DFT results

DFT (r2SCAN) run on cubic HfZrRhIr intermetallic (F-43m, no. 216) finished: iridium 5d occupation number per atom = 7.9, occupied Ir 5d band center relative to the Fermi level = -3.73 eV
r2SCAN+U run on rhombohedral MgMnGa2O6 (magnesium manganese gallium oxide) (R3, no. 146) finished: C11 = 368 GPa, C12 = 154 GPa, C13 = 119 GPa, C33 = 338 GPa, C44 = 97.3 GPa, C14 = 14.5 GPa